Compound, Space group, System, Functional, Calculated E_gap [eV]
MgPb4Se5, Immm, -, PBE0, 1.4
orthorhombic Mg4SO3, Amm2, -, DSH, 4.3
Sc2InGa3N6, P-3m1, on the lattice of Sc2InAl3N6, r²SCANh, 2.6
cubic Sr2AuAs (strontium gold arsenide), Fm-3m, -, PBEsol+D3, 0.4
Ga4PAsSb2, Pmm2, "+1.5% uniaxial strain along [010], other dimensions held", B3PW91, 1.0
SrYAl4, F-43m, -0.5% biaxial strain in the (110) plane, GGA-PBEsol, 0.0
Zr4CuRh, P4/mmm, -, HSE, 0.0
cubic AlVO4 (aluminum vanadium oxide), F-43m, "+2% (001) biaxial strain, out-of-plane dimension fixed", DFT-LDA, 3.2